Computed values

DFT (r2SCAN) predicts that Ga2Ca6NF in Fm-3m has a small-sphere absorption in water over the 400–700 nm range of 13 μm²/μm³ and a small-sphere absorption in water over the 700–1350 nm range of 16 μm²/μm³.